Dimethylbis(methylcyclopentadienyl)hafnium adsorbed on pristine Mo(110) (1.12 nm² cell, gas at 10 Pa) was studied in transition-state theory on r²SCAN+rVV10 (remark: the adsorbed molecule has a nearly broken bond), where its log10 θ_eq of the intact molecule at 250 °C, neglecting reactions equals 0.0.
Within transition-state theory on HSE06-D3(BJ)//r²SCAN+rVV10, (cyclopentadienyl)trimethoxohafnium adsorbed on a full inhibitor layer of butanethiol (bound by BuSH + OH* → C4H9S* + H2O; 3.3 per nm²) on amorphous HfO2 surface with an OH density of 6.7 nm⁻² (1.19 nm² cell, gas at 10 Pa) (remark: not checked against measurements; one patch of a glass that a learned potential made; with estimated vibrations) is found to have a log10 θ_eq of the intact molecule at 250 °C, neglecting reactions of -7.9.